Simulation summary

A complex of a Ga-on-Al substitution and an Y-on-Al substitution in wurtzite aluminium nitride (charge +1, spin 1/2, about C1 symmetry, nucleus: Al with 4 N at 1.85 to 1.91 Å, 1.91 Å from the atom with the most spin) was studied in DFT-HSE06 (remark: the isotropic part lacks core polarization), where its ²⁷Al principal hyperfine constant Aii (smallest in magnitude) equals -24.8 MHz, its aluminum-27 A-tensor principal value ranked second by magnitude equals -26.7 MHz and its principal ²⁷Al hyperfine coupling of largest magnitude equals -27.3 MHz.